trigonal WNbSe₃Te (P3m1, trigonal), neutral tungsten-on-selenium antisite defect (site 1 of 3), 24-atom cell, μi = μi(pure element)
functional: PBE
remark: doubtful: it includes the strain energy of another functional's geometry
formation energy E_f: 5.3 eV